Simulation summary

crystal  space group  system  method  remark  result
Ba3Sb2O8  R-3m  -  HSE06  -  minimum vertical separation between the two lowest conduction bands near the CBM (HSE06, up to 5 eV) 1.06 eV
SnSe₁₅O₃₂  Cm  carriers: electrons  HSE06  -  minimum vertical separation between the two lowest conduction bands near the CBM (HSE06, up to 5 eV) 0.60 eV
yttrium gallium garnet (Ga₅Y₃O₁₂)  -  -  HSE06  -  minimum vertical separation between the two lowest conduction bands near the CBM (HSE06, up to 5 eV) 1.17 eV
BiTaO4  Pnna  -  HSE06  -  minimum vertical separation between the two lowest conduction bands near the CBM (HSE06, up to 5 eV) 0.15 eV
rhombohedral Al₄C₃  R-3m  -  HSE06  -  minimum vertical separation between the two lowest conduction bands near the CBM (HSE06, up to 5 eV) 1.51 eV
Hg2CdZnS4  I-4  carriers: both  HSE06  -  minimum vertical separation between the two lowest conduction bands near the CBM (HSE06, up to 5 eV) 2.71 eV; smallest principal hole effective mass (HSE06) 0.79 mₑ; largest principal hole effective mass (HSE06) 0.89 mₑ; assured m*_DOS,h (HSE06) 1.96 mₑ; valence-band N_v*K* at the HSE06 level 3.5; assured p-type complexity factor at the HSE06 level 3.5
Cd2Ga2O5  R3m  -  HSE06  -  minimum vertical separation between the two lowest conduction bands near the CBM (HSE06, up to 5 eV) 2.24 eV
Cd₂SiO₄  Pnma  -  HSE06  -  minimum vertical separation between the two lowest conduction bands near the CBM (HSE06, up to 5 eV) 1.50 eV
Sm2HgO4  C2/m  -  HSE06  without spin-orbit coupling  minimum vertical separation between the two lowest conduction bands near the CBM (HSE06, up to 5 eV) 1.52 eV
Sn₉TiO₂₀  C2/m  -  HSE06  -  minimum vertical separation between the two lowest conduction bands near the CBM (HSE06, up to 5 eV) 0.94 eV
ZrMgN₂  I4₁/amd  -  HSE06  -  minimum vertical separation between the two lowest conduction bands near the CBM (HSE06, up to 5 eV) 2.04 eV
Sn₃Mg₂O₈  P6₃mc  -  HSE06  -  minimum vertical separation between the two lowest conduction bands near the CBM (HSE06, up to 5 eV) 1.67 eV
Ga₂ZnGeN₄  Pmn2₁  -  HSE06  -  minimum vertical separation between the two lowest conduction bands near the CBM (HSE06, up to 5 eV) 2.44 eV
Hg₂GeO₄  Pnma  -  HSE06  -  minimum vertical separation between the two lowest conduction bands near the CBM (HSE06, up to 5 eV) 1.76 eV
zircon-type YAsO4  I41/amd  -  HSE06  -  minimum vertical separation between the two lowest conduction bands near the CBM (HSE06, up to 5 eV) 1.99 eV
half-Heusler NiScSb  -  carriers: electrons  HSE06  -  minimum vertical separation between the two lowest conduction bands near the CBM (HSE06, up to 5 eV) 1.78 eV